Relaxed structures from a DFT study of Be on In's site at the In core of the Lomer edge dislocation in InP (F-43m)

They can include metastable forms and reference structures, such as a clean host or a free molecule. Learned potentials proposed many of the starting structures, and made any amorphous part.

The defect in the dipole's cell (BeIn279P280, charge +2, net moment 1 μB), relaxed in r2SCAN:
560
Lattice="20.6708 -20.9767 -2.0937 20.6722 20.9767 2.0832 0 0 16.707" pbc="T T T"
In 20.706 -18.758 -0.005
P 22.865 -17.253 -0.005
P 18.731 -17.209 -0.004
In 21.264 -12.769 -0.003
In 25.399 -12.792 -0.004
In 17.214 -12.655 -0.002
In 13.134 -12.458 -0.002
P 23.347 -11.259 -0.004
P 27.548 -11.328 -0.004
P 19.281 -11.201 -0.002
P 11.022 -11.105 0.001
P 15.235 -11.109 0.001
In 8.948 -6.951 -0.007
In 13.137 -6.932 -0.016
In 17.203 -6.833 -0.004
In 21.212 -6.742 -0.005
In 25.359 -6.727 -0.007
In 29.584 -6.639 -0.008
In 33.807 -6.643 -0.009
P 11.036 -5.583 -0.019
P 6.948 -5.439 0.009
P 15.127 -5.406 -0.022
P 19.134 -5.23 -0.003
P 23.239 -5.22 -0.006
P 27.415 -5.168 -0.008
P 35.978 -5.171 -0.009
P 31.696 -5.053 -0.008
In 12.424 -1.153 0
In 9.693 -1.131 0.02
In 1.563 -0.76 0.001
In 5.714 -0.83 0.004
In 20.491 -0.776 -0.016
In 24.686 -0.732 -0.009
In 38.7 -0.733 -0.01
In 28.965 -0.645 -0.008
In 34.418 -0.645 -0.009
P 9.11 -2.606 2.032
P 12.951 -2.614 2.035
P 16.787 -2.249 2.04
P 20.241 -20.205 2.083
In 23.127 -15.775 2.083
In 19.006 -15.744 2.084
P 25.284 -14.306 2.082
P 21.111 -14.247 2.084
P 17.118 -14.086 2.086
In 19.298 -9.752 2.084
In 23.365 -9.754 2.084
In 27.545 -9.775 2.081
In 11.033 -9.697 2.083
In 15.228 -9.706 2.086
P 8.922 -8.338 2.086
P 13.135 -8.323 2.08
P 17.268 -8.249 2.085
P 21.312 -8.216 2.086
P 25.447 -8.244 2.082
P 29.622 -8.193 2.081
In 11.03 -4.196 2.067
In 7.046 -4.013 2.094
In 15.023 -4.013 2.084
In 18.898 -3.76 2.077
In 23.016 -3.736 2.082
In 27.26 -3.656 2.081
In 36.127 -3.659 2.079
In 31.693 -3.504 2.08
P 5.263 -2.266 2.091
P 20.878 -2.218 2.083
P 25.043 -2.203 2.081
P 38.347 -2.204 2.079
P 29.363 -2.112 2.081
P 34.026 -2.113 2.079
In 8.538 2.048 2.084
In 13.54 2.02 2.063
In 4.22 2.2 2.086
In 17.824 2.178 2.074
In 22.007 2.21 2.079
In 26.1 2.25 2.082
In 37.285 2.251 2.079
In 29.915 2.758 2.081
In 33.469 2.757 2.08
P 11.026 3.238 2.079
P 6.475 3.618 2.091
P 15.577 3.614 2.085
P 19.846 3.711 2.08
P 23.981 3.763 2.082
P 27.808 4.071 2.082
P 35.577 4.07 2.08
P 31.692 4.471 2.081
In 8.939 8.045 2.094
In 13.101 8.03 2.085
In 17.317 8.17 2.081
In 21.444 8.185 2.074
In 25.499 8.317 2.082
In 29.582 8.519 2.083
P 11.024 9.624 2.087
P 15.166 9.636 2.085
P 19.368 9.71 2.082
P 23.426 9.765 2.078
P 27.478 9.866 2.084
In 25.523 14.137 2.084
In 17.361 14.242 2.084
In 21.514 14.231 2.083
P 23.598 15.75 2.084
P 19.486 15.753 2.084
In 20.707 -18.759 4.171
P 22.865 -17.253 4.17
P 18.731 -17.21 4.171
In 21.261 -12.768 4.17
In 25.398 -12.792 4.169
In 17.212 -12.652 4.172
In 13.132 -12.456 4.173
P 23.346 -11.259 4.17
P 27.547 -11.328 4.166
P 19.279 -11.198 4.172
P 11.027 -11.092 4.174
P 15.232 -11.105 4.173
In 8.947 -6.941 4.174
In 13.112 -6.932 4.173
In 17.199 -6.83 4.172
In 21.201 -6.734 4.171
In 25.356 -6.726 4.17
In 29.582 -6.639 4.169
In 33.806 -6.643 4.168
P 11.025 -5.561 4.174
P 6.944 -5.434 4.174
P 15.112 -5.423 4.173
P 19.12 -5.215 4.172
P 23.234 -5.219 4.171
P 27.413 -5.167 4.169
P 35.977 -5.171 4.167
P 31.695 -5.053 4.168
In 9.545 -1.357 4.174
In 12.524 -1.359 4.173
In 1.575 -0.762 4.176
In 5.734 -0.825 4.175
In 16.329 -0.845 4.173
In 20.476 -0.768 4.171
In 24.683 -0.734 4.17
In 38.705 -0.733 4.167
In 28.965 -0.646 4.169
In 34.421 -0.646 4.168
P 8.004 0.621 4.175
P 14.06 0.616 4.173
P 18.281 0.743 4.172
P 3.77 0.752 4.176
P 22.478 0.769 4.171
P 26.696 0.829 4.17
P 36.692 0.829 4.167
P 30.576 1.377 4.169
P 32.81 1.377 4.168
In 11.027 4.835 4.174
In 6.664 5.126 4.175
In 15.386 5.112 4.173
In 19.587 5.186 4.172
In 23.708 5.225 4.171
In 27.695 5.503 4.171
In 35.691 5.502 4.169
In 31.693 5.821 4.169
P 8.924 6.465 4.174
P 13.126 6.459 4.173
P 17.433 6.663 4.172
P 21.601 6.721 4.171
P 25.594 6.889 4.171
P 29.588 7.133 4.172
P 33.798 7.131 4.169
In 11.024 11.189 4.174
In 15.17 11.187 4.173
In 19.352 11.21 4.172
In 23.414 11.208 4.17
In 27.493 11.267 4.17
P 17.271 12.723 4.173
P 25.446 12.717 4.171
P 13.099 12.78 4.173
P 21.405 12.754 4.171
In 19.701 17.239 4.172
In 23.816 17.211 4.172
P 21.843 18.761 4.172
P 20.232 -20.204 6.259
In 23.121 -15.773 6.256
In 19.003 -15.744 6.258
P 25.28 -14.306 6.256
P 21.107 -14.245 6.257
P 17.116 -14.086 6.259
In 19.299 -9.752 6.26
In 23.365 -9.754 6.256
In 27.546 -9.779 6.255
In 11.034 -9.696 6.265
In 15.228 -9.706 6.26
P 8.923 -8.337 6.263
P 13.135 -8.322 6.267
P 17.268 -8.25 6.26
P 21.312 -8.216 6.256
P 25.448 -8.246 6.257
P 29.621 -8.194 6.256
In 11.029 -4.196 6.28
In 7.045 -4.014 6.254
In 15.023 -4.013 6.262
In 18.898 -3.76 6.266
In 23.016 -3.737 6.259
In 27.26 -3.657 6.258
In 36.127 -3.659 6.256
In 31.693 -3.504 6.257
P 9.109 -2.607 6.316
P 12.951 -2.614 6.311
P 5.262 -2.266 6.259
P 16.786 -2.249 6.305
P 20.878 -2.219 6.26
P 25.043 -2.203 6.259
P 38.346 -2.204 6.254
P 29.363 -2.112 6.258
P 34.026 -2.113 6.256
In 8.538 2.048 6.265
In 13.539 2.02 6.283
In 4.22 2.2 6.266
In 17.824 2.178 6.27
In 22.007 2.209 6.263
In 26.1 2.249 6.259
In 37.285 2.25 6.255
In 29.915 2.757 6.257
In 33.468 2.756 6.257
P 11.026 3.237 6.268
P 6.475 3.618 6.259
P 15.577 3.614 6.26
P 19.846 3.711 6.263
P 23.981 3.762 6.26
P 27.807 4.069 6.257
P 35.577 4.068 6.256
P 31.692 4.47 6.257
In 8.939 8.045 6.255
In 13.101 8.03 6.262
In 17.318 8.17 6.264
In 21.445 8.186 6.268
In 25.502 8.32 6.259
In 29.588 8.527 6.258
P 11.024 9.624 6.261
P 15.166 9.636 6.261
P 19.369 9.71 6.262
P 23.427 9.765 6.262
P 27.482 9.87 6.258
In 25.523 14.14 6.257
In 17.36 14.242 6.261
In 21.512 14.231 6.26
P 23.595 15.749 6.259
P 19.485 15.753 6.26
In 20.7 -18.758 8.346
P 18.726 -17.208 8.348
P 22.855 -17.248 8.346
In 21.262 -12.77 8.346
In 25.397 -12.792 8.343
In 17.213 -12.655 8.346
In 13.133 -12.458 8.349
P 23.345 -11.259 8.344
P 27.546 -11.328 8.344
P 19.28 -11.201 8.346
P 11.021 -11.105 8.346
P 15.234 -11.109 8.345
In 17.203 -6.833 8.348
In 21.212 -6.743 8.347
In 25.36 -6.728 8.346
In 29.583 -6.64 8.345
In 33.806 -6.643 8.345
P 6.948 -5.438 8.341
P 19.134 -5.23 8.346
P 23.239 -5.221 8.347
P 27.415 -5.168 8.346
P 35.976 -5.171 8.344
P 31.696 -5.053 8.345
In 12.424 -1.153 8.346
In 9.692 -1.131 8.328
In 5.714 -0.831 8.346
In 24.686 -0.733 8.349
In 38.7 -0.733 8.343
In 28.965 -0.646 8.346
In 34.418 -0.646 8.345
P 7.928 0.638 8.345
P 26.698 0.83 8.348
P 36.688 0.83 8.343
P 30.575 1.377 8.345
P 32.808 1.377 8.346
In 11 4.874 8.331
In 6.657 5.124 8.346
In 23.702 5.224 8.35
In 27.691 5.502 8.345
In 35.689 5.502 8.344
In 31.69 5.821 8.345
P 8.903 6.485 8.342
P 13.123 6.462 8.348
P 25.589 6.887 8.346
P 29.585 7.132 8.343
P 33.796 7.131 8.343
In 11.022 11.187 8.349
In 23.417 11.215 8.348
In 27.493 11.268 8.346
P 17.268 12.723 8.349
P 25.449 12.722 8.346
P 13.098 12.78 8.35
P 21.404 12.755 8.348
In 19.701 17.238 8.348
In 23.815 17.211 8.345
P 21.843 18.761 8.347
In 8.948 -6.95 8.356
In 13.137 -6.932 8.362
P 11.036 -5.583 8.366
P 15.127 -5.406 8.368
In 1.563 -0.761 8.351
In 20.491 -0.777 8.358
P 3.753 0.748 8.351
P 14.142 0.65 8.385
P 18.31 0.741 8.356
P 22.485 0.77 8.352
In 15.384 5.103 8.361
In 19.569 5.158 8.374
P 17.428 6.659 8.351
P 21.583 6.703 8.358
In 15.167 11.186 8.35
In 19.35 11.212 8.35
In 16.372 -0.854 8.465
P 20.225 -20.201 10.437
In 23.12 -15.772 10.436
In 19.002 -15.744 10.436
P 25.274 -14.3 10.434
P 21.106 -14.244 10.436
P 17.116 -14.084 10.436
In 19.303 -9.756 10.435
In 23.37 -9.759 10.434
In 27.547 -9.779 10.434
In 11.025 -9.713 10.436
In 15.238 -9.718 10.436
P 8.916 -8.351 10.438
P 13.133 -8.353 10.432
P 17.273 -8.256 10.434
P 21.319 -8.223 10.433
P 25.45 -8.247 10.434
P 29.622 -8.194 10.434
In 7.042 -4.036 10.429
In 18.916 -3.777 10.436
In 23.022 -3.739 10.437
In 27.263 -3.657 10.435
In 36.126 -3.66 10.433
In 31.693 -3.504 10.434
P 9.137 -2.638 10.35
P 12.984 -2.626 10.382
P 5.269 -2.273 10.437
P 20.891 -2.226 10.445
P 25.048 -2.204 10.436
P 38.345 -2.204 10.432
P 29.364 -2.111 10.435
P 34.025 -2.113 10.433
In 8.522 2.067 10.402
In 13.418 2.077 10.427
In 4.209 2.207 10.429
In 21.987 2.209 10.442
In 26.091 2.249 10.436
In 37.281 2.251 10.431
In 29.91 2.758 10.433
In 33.464 2.758 10.434
P 10.963 3.291 10.414
P 6.46 3.627 10.442
P 15.542 3.598 10.437
P 23.967 3.759 10.437
P 27.801 4.069 10.433
P 35.573 4.07 10.433
P 31.687 4.471 10.433
In 8.937 8.047 10.436
In 13.095 8.027 10.439
In 17.311 8.168 10.44
In 21.444 8.193 10.438
In 25.498 8.318 10.434
In 29.581 8.519 10.432
P 11.021 9.625 10.438
P 15.161 9.635 10.438
P 19.364 9.709 10.438
P 23.428 9.769 10.436
P 27.478 9.866 10.432
In 25.524 14.139 10.434
In 17.36 14.242 10.438
In 21.513 14.232 10.436
P 19.485 15.754 10.436
P 23.598 15.75 10.434
In 11.07 -4.217 10.468
In 15.089 -4.003 10.473
In 17.772 2.099 10.489
P 19.794 3.664 10.463
P 16.855 -2.235 10.618
In 20.7 -18.757 12.526
P 18.726 -17.207 12.525
P 22.855 -17.247 12.526
In 21.263 -12.769 12.525
In 25.397 -12.792 12.525
In 17.216 -12.657 12.526
In 13.133 -12.459 12.527
P 23.347 -11.259 12.525
P 27.546 -11.328 12.524
P 19.281 -11.199 12.526
P 11.021 -11.106 12.527
P 15.236 -11.112 12.526
In 8.928 -6.965 12.528
In 13.13 -6.976 12.527
In 17.219 -6.841 12.526
In 21.219 -6.751 12.525
In 25.362 -6.729 12.524
In 29.585 -6.641 12.523
In 33.806 -6.644 12.522
P 11.032 -5.616 12.527
P 15.114 -5.46 12.527
P 6.947 -5.432 12.528
P 19.149 -5.242 12.525
P 23.243 -5.225 12.524
P 27.418 -5.169 12.523
P 35.976 -5.171 12.521
P 31.697 -5.053 12.522
In 9.109 -1.493 12.528
In 13.065 -1.383 12.526
Be 16.978 -1.232 12.526
In 1.546 -0.767 12.53
In 5.645 -0.822 12.529
In 20.444 -0.756 12.525
In 24.674 -0.735 12.524
In 38.695 -0.734 12.52
In 28.961 -0.644 12.523
In 34.416 -0.645 12.521
P 18.122 0.538 12.525
P 7.944 0.678 12.528
P 3.724 0.775 12.529
P 14.035 0.824 12.526
P 22.464 0.762 12.524
P 26.689 0.829 12.524
P 36.685 0.831 12.52
P 30.571 1.379 12.522
P 32.805 1.377 12.522
In 10.993 4.865 12.527
In 6.652 5.133 12.528
In 15.373 5.092 12.526
In 19.572 5.179 12.525
In 23.7 5.225 12.524
In 27.689 5.502 12.522
In 35.689 5.502 12.521
In 31.689 5.821 12.522
P 8.901 6.485 12.528
P 13.115 6.458 12.527
P 17.418 6.657 12.526
P 21.589 6.714 12.525
P 25.588 6.887 12.522
P 29.584 7.132 12.521
P 33.795 7.131 12.521
In 11.022 11.187 12.527
In 15.167 11.185 12.526
In 19.349 11.212 12.525
In 23.415 11.216 12.524
In 27.484 11.258 12.522
P 17.267 12.724 12.526
P 25.448 12.722 12.524
P 13.097 12.78 12.527
P 21.403 12.756 12.524
In 19.7 17.237 12.525
In 23.815 17.209 12.523
P 21.842 18.759 12.522
P 16.855 -2.235 14.434
P 20.232 -20.203 14.614
In 23.121 -15.772 14.615
In 19.003 -15.744 14.615
P 25.28 -14.305 14.614
P 21.107 -14.244 14.614
P 17.117 -14.085 14.616
In 19.304 -9.756 14.617
In 23.37 -9.758 14.615
In 27.549 -9.779 14.614
In 11.025 -9.713 14.618
In 15.238 -9.718 14.616
P 8.916 -8.351 14.617
P 13.134 -8.353 14.621
P 17.273 -8.256 14.618
P 21.319 -8.223 14.616
P 25.451 -8.247 14.613
P 29.623 -8.194 14.612
In 11.069 -4.217 14.587
In 7.042 -4.037 14.628
In 15.089 -4.002 14.58
In 18.916 -3.777 14.614
In 23.022 -3.738 14.611
In 27.263 -3.656 14.611
In 36.126 -3.66 14.61
In 31.693 -3.504 14.61
P 5.269 -2.272 14.62
P 20.89 -2.225 14.605
P 25.048 -2.204 14.612
P 38.346 -2.204 14.609
P 29.365 -2.111 14.611
P 34.026 -2.113 14.61
In 13.418 2.076 14.626
In 17.772 2.099 14.561
In 4.209 2.207 14.629
In 21.987 2.209 14.607
In 26.091 2.249 14.611
In 37.281 2.252 14.609
In 29.91 2.758 14.611
In 33.464 2.758 14.61
P 10.963 3.292 14.64
P 6.459 3.627 14.614
P 15.541 3.597 14.615
P 19.794 3.664 14.587
P 23.967 3.759 14.611
P 27.801 4.069 14.611
P 35.573 4.07 14.61
P 31.687 4.471 14.61
In 8.937 8.047 14.62
In 13.095 8.027 14.615
In 17.311 8.168 14.612
In 21.444 8.193 14.612
In 25.496 8.316 14.611
In 29.581 8.518 14.611
P 11.021 9.625 14.617
P 15.161 9.635 14.615
P 19.364 9.71 14.613
P 23.428 9.769 14.612
P 27.476 9.864 14.611
In 25.523 14.141 14.612
In 17.359 14.242 14.614
In 21.512 14.232 14.613
P 19.484 15.754 14.614
P 23.596 15.751 14.613
P 9.136 -2.638 14.705
P 12.983 -2.626 14.672
In 8.522 2.067 14.654
In 16.373 -0.854 16.587
P 7.928 0.638 16.711
P 3.753 0.749 16.707
P 14.142 0.65 16.668
P 18.31 0.742 16.695
P 22.485 0.771 16.697
P 26.699 0.831 16.7
P 36.688 0.83 16.697
P 30.575 1.378 16.699
P 32.808 1.378 16.698
In 11 4.875 16.724
In 6.656 5.124 16.71
In 15.384 5.103 16.691
In 19.569 5.158 16.676
In 23.701 5.224 16.699
In 27.69 5.501 16.7
In 35.69 5.502 16.699
In 31.69 5.822 16.699
P 8.903 6.485 16.713
P 13.123 6.462 16.706
P 17.428 6.659 16.7
P 21.583 6.703 16.692
P 25.588 6.887 16.7
P 29.584 7.131 16.701
P 33.796 7.131 16.699
In 11.023 11.187 16.705
In 15.168 11.186 16.702
In 19.35 11.212 16.701
In 23.416 11.216 16.7
In 27.484 11.258 16.701
P 17.268 12.723 16.703
P 25.448 12.722 16.7
P 13.098 12.78 16.704
P 21.404 12.756 16.701
In 19.7 17.237 16.703
In 23.815 17.209 16.702
P 21.842 18.759 16.704
